Calculated properties

According to r2SCAN+rVV10, Fm-3m Ag(100) on Cmc21 Y3GaO6(110) (remark: this method failed a lab check: work of separation) has an interfacial work of separation of 0.844 J/m².
According to r2SCAN+rVV10, a film of HoN(100) on BaSnO₃(110) has an interfacial work of separation of 1.35 J/m², a smallest cross-interface atomic separation of 2.13 Å and an interfacial dipole shift of -0.888 eV.
At the r2SCAN+rVV10 level, a film of HgCdTe₂(001) [zincblende (100)] on Te(101̄0) shows an interfacial work of separation of 0.280 J/m², a smallest cross-interface atomic separation of 3.41 Å and an interfacial dipole shift of 0.136 eV.
At the r2SCAN+rVV10 level, a film of HfB₂(112̄0) on NbGa₃(112) shows an interfacial work of separation of 3.36 J/m², a smallest cross-interface atomic separation of 2.31 Å and a Φ(HfB₂) − Φ(NbGa₃) of 0.0604 eV.
At the r2SCAN+rVV10 level, a film of SrV₂O₆(100) on hexagonal MoTe₂(0001) shows an interfacial work of separation of 0.174 J/m², a smallest cross-interface atomic separation of 3.09 Å and an interfacial dipole shift of 1.37 eV.
At the r2SCAN+rVV10 level, Fm-3m RbCl(100) on P21/c ZrO2(11-1) shows an interfacial work of separation of 0.410 J/m², a smallest cross-interface atomic separation of 2.70 Å and an interfacial dipole shift of -1.04 eV.
According to r2SCAN+rVV10, a film of ZrAl₃(101) on Nb₄N₅(100) has an interfacial work of separation of 2.56 J/m², a smallest cross-interface atomic separation of 1.88 Å and a Φ(ZrAl₃) − Φ(Nb₄N₅) of -0.246 eV.
According to r2SCAN+rVV10, a film of Ta₅Si₃(211) on Cu(100), lattice match 2 has an interfacial work of separation of 3.72 J/m², a smallest cross-interface atomic separation of 2.28 Å and a Φ(Ta₅Si₃) − Φ(Cu) of -0.125 eV.
At the r2SCAN+rVV10 level, a film of Nd₂O₃(0001) on ZnO(0001)A shows an interfacial work of separation of 2.13 J/m², a smallest cross-interface atomic separation of 2.00 Å and an interfacial dipole shift of 0.676 eV.
At the r2SCAN+rVV10 level, C2 Ni5Ge3(001) on F-43m BP(111)B (remark: this method failed a lab check: work of separation) shows an interfacial work of separation of 3.21 J/m².
At the r2SCAN+rVV10 level, a film of La₂Si₂O₇(011) on AlInP₂(100) [zincblende (110)], lattice match 2 shows an interfacial work of separation of 0.886 J/m², a smallest cross-interface atomic separation of 1.80 Å and an interfacial dipole shift of -1.17 eV.
According to r2SCAN+rVV10, Im-3m Na(110) on F-43m ZnSe(110) (remark: this method failed a lab check: work of separation) has an interfacial work of separation of 0.630 J/m².
At the r2SCAN+rVV10 level, a film of InSb(110) on rhombohedral Al₂O₃(011̄2), lattice match 2 shows an interfacial work of separation of 0.565 J/m², a smallest cross-interface atomic separation of 2.37 Å and an interfacial dipole shift of 0.287 eV.
According to r2SCAN+rVV10, a film of triclinic HfZrO₄(101) [baddeleyite (-101)] on KAgO(110) has an interfacial work of separation of 0.842 J/m², a smallest cross-interface atomic separation of 2.11 Å and an interfacial dipole shift of 2.51 eV.
At the r2SCAN+rVV10 level, a film of Cu(110) on BaMgF₄(010) (remark: this method failed a lab check: work of separation) shows an interfacial work of separation of 0.487 J/m².
According to r2SCAN+rVV10, a film of Si(100) on ZnFe₂O₄(100) has an interfacial work of separation of 3.04 J/m², a smallest cross-interface atomic separation of 1.65 Å and an interfacial dipole shift of -1.08 eV.